Simulation summary

Formula	Symmetry	Case	Method	Result
Al2Li3	R-3m, no. 166	Zn substitutional on Al, 25% Zn-doped	rSCAN	density of states within about 0.4 eV of the Fermi level 0.229 states/eV per atom
Mo2W	I4/mmm, no. 139	(110) surface, 11.1 Å thick film	DFT-LDA	density of states within about 0.2 eV of the Fermi level 0.778 states/eV per atom